DFT results

[PBEsol] CuSrGe₂ (R3̄m): Debye temperature (elastic) = 259.6 K